compound, system, method, remark, result
Si_Al substitutional defect at the NiAl(110)/Ru(0001) coincidence-lattice interface, "A = 0.93 nm² per solute, coincidence lattice of 8:15 surface meshes, azimuthal rotation 30°, Ru strained by -0.2% and -2.2%", RPBE, "not checked against measurements; an idealized interface, with no sites tried inside the Ru", "segregation energy at the most stable site, relative to a substitutional site in bulk NiAl (negative = favorable segregation) -0.23 eV"
Ni substituting for Al at the Σ5 (310)[001] symmetric tilt grain boundary in NiAl with the CsCl structure, "substituting on the most open Al site, one antisite atom per 0.78 nm²", r2SCAN, not checked against measurements, energy of the segregated solute minus that of the solute on a substitutional site in bulk NiAl 0.07 eV
P on the Ni site at the coincidence interface between NiAl(110) and O-terminated α-quartz SiO2(0001), "1 solute per 1.74 nm², 15:8 surface unit cell match, twist angle 30°, SiO2 strain 2.9% and 0.8%", RPBE, "not checked against measurements; an idealized interface, with no sites tried inside the SiO2; the partner has distorted", "segregation energy at the most stable site, relative to a substitutional site in bulk NiAl (negative = favorable segregation) -3.34 eV"